According to r2SCAN, ZrTi2Te in I-4 has a formation energy from the elements of -0.44 eV/atom. At the r2SCAN level, MgCdSn2P4 in I-4 shows a formation energy from the elements of -0.30 eV/atom. According to r2SCAN, NaBaBO3 in C2/m has a formation energy from the elements of -2.74 eV/atom. At the r2SCAN+rVV10 level, rock-salt NdSe in Fm-3m shows a formation energy from the elements of -2.14 eV/atom. In experiments on it, the formation enthalpy is -86 kcal/mol, or -1.86 eV/atom (298 K). At the r2SCAN level, Cu8InGa7O16 in P1 shows a formation energy from the elements of -1.30 eV/atom. At the r2SCAN+rVV10 level, MAX-phase Mn2GaC shows a formation energy from the elements of -0.20 eV/atom. According to r2SCAN, rock-salt TmSb has a formation energy from the elements of -1.32 eV/atom. According to r2SCAN+rVV10, Sm2ZnSb4 in P-4m2 has a formation energy from the elements of -0.86 eV/atom.